DFT results

- Hf2W2N5 [C2/m], (010) surface, 6.4 Å film: rev-vdW-DF2 work function 3.21 eV
- NbRu2Al [Fm-3m], (110) surface, 8.7 Å film: DFT-PBE surface energy 2.51 J/m²